Simulation summary

| Crystal | Space group | Functional | Result |
|---|---|---|---|
| TiCaS3 | P1, #1 | r2SCAN | E_hull 109 meV/atom; cohesive energy Ec 4.90 eV per atom; ρ 2.60 g/cc |
| C3H4N2OS | P21/c, #14 | r2SCAN+rVV10 | Bader volume averaged over C sites 6.8 Å3; Bader volume averaged over H sites 3.9 Å3; Bader volume averaged over O sites 16.9 Å3; Bader volume averaged over N sites 16.7 Å3; Bader volume averaged over S sites 24.2 Å3 |